Calculated properties

NaCl-type gallium(III) phosphide, neutral vacancy on the Ga sublattice, 32 atoms/cell by GGA-PBEsol → electronic density of states near the Fermi level (within about 0.4 eV) 0.458 states/eV per atom
Nb7Mo5 [Cmmm, no. 65], vanadium substitutional on Mo (next to 4 Mo and 4 Nb), substituted fraction x = 1/10 by HISS → electronic density of states near the Fermi level (within about 0.4 eV) 0.736 states/eV per atom
Sc6RuP2 [P31m], Zr substituting for Sc (11-fold site), 1 in 18 by r2SCAN+SOC → electronic density of states near the Fermi level (within about 0.4 eV) 0.856 states/eV per atom
Hf3TaS2Se6 [P2/m, no. 10], neutral Se-on-S antisite, 36 atoms/cell by HLE17 → electronic density of states near the Fermi level (within about 0.4 eV) 0.341 states/eV per atom
La3PSe2 [Immm, no. 71], neutral vacancy on the La sublattice (site 1 of 2), 30 atoms/cell by GGA-PBEsol → electronic density of states near the Fermi level (within about 0.4 eV) 0.408 states/eV per atom
Mg6InAl [P4/mmm], neutral Mg vacancy (next to 4 Al and 8 Mg), 32-atom cell by HLE17 → electronic density of states near the Fermi level (within about 0.4 eV) 0.429 states/eV per atom
Ta3TiC2Sn2 [P3m1], neutral C vacancy (next to 6 Ta), 32-atom cell by r2SCAN meta-GGA → electronic density of states near the Fermi level (within about 0.4 eV) 0.504 states/eV per atom
ZrTiFe2 [P4/mmm, no. 123] by r2SCAN meta-GGA (remark: doubtful) → electronic density of states near the Fermi level (within about 0.4 eV) 0.469 states/eV per atom
NiAs-type titanium(II) selenide [P6_3/mmc, no. 194], Hf substitutional on Ti, substituted fraction x = 1/18 by BEEF-vdW → electronic density of states near the Fermi level (within about 0.4 eV) 0.709 states/eV per atom
Hf5In2 [P-1, no. 2] by r2SCAN meta-GGA → electronic density of states near the Fermi level (within about 0.4 eV) 0.869 states/eV per atom
Ca6IrAg5 [C2/m, no. 12], Pd substitutional on Ag (next to 8 Ca), substituted fraction x = 1/15 by mBEEF → electronic density of states near the Fermi level (within about 0.4 eV) 0.522 states/eV per atom
Sc3Pd12Sb [P4/mmm, no. 123] by r2SCAN+D3(BJ)-ATM+SOC → electronic density of states near the Fermi level (within about 0.4 eV) 0.495 states/eV per atom
Ga8N3P3Sb2 [P1, no. 1], O substitutional on N (site 3 of 3), substituted fraction x = 1/6 by GGA-PBEsol → electronic density of states near the Fermi level (within about 0.4 eV) 0.146 states/eV per atom
AlB2-type molybdenum diboride, Ta substitutional on Mo, substituted fraction x = 1/8 by vdW-DF-cx → electronic density of states near the Fermi level (within about 0.4 eV) 0.476 states/eV per atom
eta-Fe5Si3, Au substitutional on Si, substituted fraction x = 1/12 by GGA-PBEsol → electronic density of states near the Fermi level (within about 0.4 eV) 0.886 states/eV per atom, spin polarization around the Fermi energy -41.13 %, net spin magnetization integrated over the cell 32.98 Bohr magnetons, maximum atom-resolved spin moment 2.448 Bohr magnetons
Fe5Ga3 [Cmmm, no. 65] by DFT-LDA → electronic density of states near the Fermi level (within about 0.4 eV) 0.947 states/eV per atom, spin polarization around the Fermi energy -58.60 %, maximum atom-resolved spin moment 1.931 Bohr magnetons
CsCl-type cobalt monosilicide [Pm-3m, no. 221] by HSE03 → electronic density of states near the Fermi level (within about 0.4 eV) 0.116 states/eV per atom, spin polarization around the Fermi energy 46.27 %, maximum atom-resolved spin moment 1.086 Bohr magnetons
Ti4TaRu3Cu2 [Cm, no. 8], neutral vacancy on the Cu sublattice (14-fold site), 30 atoms/cell by HSE06 hybrid DFT → electronic density of states near the Fermi level (within about 0.4 eV) 0.457 states/eV per atom
TiPdTe4 [P-3m1] by vdW-DF2 → electronic density of states near the Fermi level (within about 0.4 eV) 0.681 states/eV per atom
CsCl-type IrAl, Sc substitutional on Ir, 6.25% Sc-doped by r2SCAN+rVV10 → electronic density of states near the Fermi level (within about 0.4 eV) 0.385 states/eV per atom
Sc6InGa [P4/mmm], Ta substituting for Sc (next to 4 In and 8 Sc), 1 in 24 by OFR2 → electronic density of states near the Fermi level (within about 0.4 eV) 1.331 states/eV per atom
TaWC [P-3m1], neutral C vacancy (next to 6 Ta), 48-atom cell by r2SCAN meta-GGA → electronic density of states near the Fermi level (within about 0.4 eV) 0.408 states/eV per atom
MnCu2O5 [C2/m, no. 12], neutral vacancy on the O sublattice (2-fold site), 32 atoms/cell by HSE06 hybrid DFT → electronic density of states near the Fermi level (within about 0.4 eV) 0.101 states/eV per atom, spin polarization around the Fermi energy -3.66 %, net spin magnetization integrated over the cell 5.999 Bohr magnetons, maximum atom-resolved spin moment 2.369 Bohr magnetons
La8Rh5Ag [I-4, no. 82] by r2SCAN meta-GGA → electronic density of states near the Fermi level (within about 0.4 eV) 0.605 states/eV per atom